PBE0-D3(BJ)/SMD//B3LYP-D4 gives the aqueous cleavage of the Ge-Ge bond of Ge(SiH3)2(OH)-GeH3 (a cluster model of SiGe) by F⁻ (3 further explicit waters, etchant at 1 mol/L, direct path with no adduct) (remark: this method missed its lab check; ωB97M-V's barriers for Ge and SiGe are far above those from measured etch rates) a Δ‡G at 25 °C (greatest increase from the reactants or any preceding local minimum) of 130.8 kJ mol⁻¹ and a log10 of the per-bond transition state theory rate in s⁻¹ at 25 °C in 1 M etchant of -10.1. PBE0-D3(BJ)/SMD//B3LYP-D4 predicts that the aqueous cleavage of the Si-H bond of SiH(GeH3)2-H (a cluster model of SiGe) by HF (3 further explicit waters, etchant at 1 mol/L, an alternative to the lowest path found, direct path with no adduct) (remark: this method missed its lab check) has a Δ‡G at 25 °C (greatest increase from the reactants or any preceding local minimum) of 90.5 kJ mol⁻¹.